Calculations on hole carriers in CdCu2GeTe4 (space group I-42m) with r²SCAN+SOC (remark: The undoped crystal's own electrons and holes change the coefficient by 10 μV/K or more up to 10¹⁹ per cm³ at 300 K, up to 10²⁰ at 600 K and up to 10²⁰ at 900 K, and the second set's often at heavier doping and lower temperature too. Those values, of which some even have their sign reversed, hang on the gap, and on giving electrons and holes the same relaxation time. r2SCAN usually makes a gap too narrow. HSE06 gives these bands a gap of 0.48 eV) yield a Seebeck coefficient α for a doping density of 1e+18/cm³ at 300 K of -31 uV/K, a Seebeck coefficient α for a doping density of 1e+19/cm³ at 300 K of 95 uV/K, a Seebeck coefficient α for a doping density of 1e+20/cm³ at 300 K of 85 uV/K and a Seebeck coefficient α for a doping density of 1e+21/cm³ at 300 K of 33 uV/K.